First-principles data

r2SCAN on HSE06 geometries predicts that the Sr_Hf–C_O complex in ordered Hf0.5Zr0.5O2 (Pc) (polar orthorhombic phase, Hf and Zr in alternate (001) planes, charge -1, spin 1/2, on the O site with 2 Hf and 1 Zr at a mean 2.11 Å, about C1 symmetry, nucleus: Hf with 7 O at 1.99 to 2.60 Å and 1 C at 2.17 Å, 2.17 Å from the atom with the most spin) (remark: the isotropic part lacks core polarization) has an isotropic ¹⁷⁷Hf hyperfine coupling a of 3.97 MHz and an axial ¹⁷⁷Hf hyperfine coupling b (A∥ = a + 2b) of 3.34 MHz.

G0W0@ωB97X-D3(BJ)//ωB97X-D3(BJ) gives gaseous VO(OH) (name: hydroxooxovanadium) (remark: not checked against measurements) a binding energy of occupied level 7 (counted from the highest, with levels of like energy grouped) of 29.9 eV.

DFT-PBEsol gives Y-doped antipolar orthorhombic Pbca ZrO2 with 12.5% Y on the cation sites and 3.12% charge-compensating O vacancies on the O sites (clamped to the polar phase's (001) plane at +2% biaxial strain, in its own lowest orientation, one quasi-random Zr28Y4O62 cell) (remark: not checked against measurements) a shortest edge of the pseudocubic cell of 4.999 Å, a middle edge of the pseudocubic cell of 5.191 Å and a longest edge of the pseudocubic cell of 5.374 Å.

rev-vdW-DF2 gives the band of the Si-O stretch of O bonded to two Hf and Si (one mode per cell) at the reacting site after the step SiCl4 → SiCl3* + Cl* on clean monoclinic HfO2(-111) surface (1.3 nm² cell) (remark: not checked against measurements; the product may have lower forms) an infrared intensity (per cell, field normal to the surface) of 140 km/mol.

ωB97M-V/SMD//B3LYP-D4 predicts that the H3PO4-facilitated splitting of the Si–N linkage of SiF3-NHSiF3 (a molecular model of silicon nitride) by water in aqueous media (3 further explicit waters, etchant at 1 mol/L, associative path) (remark: this method missed its lab check; in ωB97M-V/SMD it lies below a neighboring minimum, so is no barrier from that side) has a Gibbs energy of the fourth transition state relative to the separated reactants (H transfer, 25 °C) of -19.9 kJ/mol.

DD-PBE0 on HSE06 geometries gives the Pt_Al defect in AlN (charge 0, spin 3/2, about C3v symmetry, nucleus: Al with 4 N at 1.89 to 1.91 Å, 5.02 Å from the atom with the most spin) (remark: the isotropic part lacks core polarization) an isotropic ²⁷Al hyperfine coupling a of 2.61 MHz and an axial ²⁷Al hyperfine coupling b (A∥ = a + 2b) of 0.43 MHz.

harmonic transition-state theory on RPBE//rev-vdW-DF2 gives the reaction Rh(cyclo[CH2CHCHCHCHCH])(EtCp)* → Rh(EtCp)* + cyclo[CH2CHCHCHCHCH]* on Rh(100) (remark: the barrier may be far too high, as the path may not begin at the reactant's lowest pose) a log10 of the backward rate constant in s⁻¹ (300 °C, per site at unit coverages) of -0.4.

r2SCAN+rVV10 gives a shorted MIM capacitor with a wurtzite Al0.67Sc0.33N(0001) dielectric and Mo(110) electrodes (8 cation planes thick, ordered alloy with zigzag chains of the rarer cation, bcc Mo strained to fit the film, abrupt single-domain model, with Ru in place of the metal of the electrode's first plane at its top interface, polarized toward the top interface) (remark: not checked against measurements; an electrode reconstructed) an out-of-plane zero-field polarization of the structure in the film's middle (counted from the layered hexagonal structure) of 108.5 μC/cm², an electric displacement field in the film's middle of 109.2 μC/cm² and an out-of-plane strain in the film's middle (relative to the bulk at the same in-plane lattice) of 0.4 %.

RPBE gives a single Mn adatom on clean NiAl(110) (unreacted with the surface) (remark: the same calculation in r2SCAN+rVV10 missed its lab check) a binding energy against the free atom (positive if bound) of 2.32 eV.

r2SCAN+rVV10//rev-vdW-DF2 predicts that the SiFI3 adsorbate on the Co/Si-terminated CoSi2(110) facet (remark: the same calculation in rev-vdW-DF2 missed its lab check on binding energies) has a harmonic free energy of adsorption at 10 Pa (200 °C) of 0.20 eV, a harmonic free energy of adsorption at 10 Pa (300 °C) of 0.47 eV and a harmonic free energy of adsorption at 10 Pa (400 °C) of 0.73 eV.

HSE06 ΔSCF on r2SCAN+rVV10 geometries predicts that an N atom (in C3H9NOZr; bonded to 2 C and Zr) of the adsorbed product of the step (O)2Zr(NEtMe)2* + H2O → (O)2Zr(NEtMe)(OH)* + HNEtMe (earlier: Zr(NEtMe)4 binds at O-H and loses NEtMe as HNEtMe, then the grafted group loses NEtMe as HNEtMe to another O-H) on hydroxylated (-111) surface of monoclinic ZrO2 with 4.5 bridging OH groups per nm² (coverage 0.75 per nm²) (remark: not checked against measurements; the product may have lower forms) has a core-level N 1s binding-energy shift (relative to N bonded to 2 C and Zr in gaseous Zr(NEtMe)4) of -0.45 eV.

r2SCAN+rVV10 gives the band of the Si-O stretch of OH bonded to Hf and Si (mixed with the torsion of OH bonded to Si; 2 modes per cell) at the reacting site before the step Hf-O-H* + Zr(NMe2)4 → Hf-O-Zr(NMe2)3* + HNMe2 (earlier: HfCl4 binds at O-H and loses Cl as HCl, then H2O replaces the grafted group's Cl with OH, releasing HCl (three times)) on hydroxylated α-cristobalite SiO2(101) (single silanols, 4.9 OH/nm²) (1.6 nm² cell) (remark: such values missed their lab check in r2SCAN+rVV10) a harmonic wavenumber (intensity-weighted mean) of 843 cm-1 and a harmonic wavenumber with D in place of H of 720 cm-1.

ωB97M-V/SMD//B3LYP-D4 predicts that the intermediate in the aqueous cleavage of the Si-N bond of Si(OPO(OH)2)(OH)2-NHSiH3 (a cluster model of nitride in phosphoric acid) by H2F3⁻ (3 further explicit waters, etchant at 1 mol/L, associative path; at this point: adduct) has a Si-N Wiberg bond order (bond to the leaving group) of 0.42, an intrinsic atomic orbital charge on the central Si of 1.90 e, an intrinsic atomic orbital charge on the leaving N of -0.94 e and a Si-F Wiberg bond order (new bond) of 0.53.

r2SCAN+rVV10 gives MeOH adsorbed on zinc-blende ZnS(110), with one H2S for each top Zn, a third of them split into SH and H (coverage 0.82 per nm², intact) (remark: the surface is metastable, as it has a lower form) a deformation energy of the surface of 0.13 eV, a deformation energy of the adsorbate of 0.02 eV, an interaction energy of the deformed adsorbate and surface of -0.76 eV, a nonlocal dispersion term of the adsorption energy of -0.14 eV, a zero-point energy change on adsorption of 0.04 eV and a highest harmonic wavenumber of the adsorbate of 3377 cm-1.

HSE06 on r2SCAN geometries gives an O atom (bonded to 2 In and 1 Ga; 3.91 Å from the defect) at interstitial H (charge -1; as a hydroxyl; nearest metals In at 2.4 Å, Ga at 2.6 Å, In at 2.8 Å, Ga at 3.1 Å and Ga at 3.3 Å) in In-Ga-O in the amorphous phase (In:Ga at. ratio 1:1) (remark: such values missed their lab check; a learned potential made the glass; metals trap two of the electrons, and in HSE06 such forms are almost never as stable as charge +1) a quadrupole coupling C_Q of ¹⁷O of 5.96 MHz.

ωB97M-V//ωB97X-D3(BJ) predicts that the protolytic elimination of HCl from WCl6 + CH3SH to form W(CH3S)Cl5 in the gas phase (remark: this method missed its lab check on transition metals' reaction enthalpies) has a reaction enthalpy at 298 K of 1.9 kJ/mol, a Gibbs energy of reaction at 100 °C and 1 bar of 1.3 kJ/mol, a Gibbs energy of reaction at 200 °C and 1 bar of 1.2 kJ/mol, a Gibbs energy of reaction at 300 °C and 1 bar of 1.0 kJ/mol and a Gibbs energy of reaction at 400 °C and 1 bar of 0.7 kJ/mol.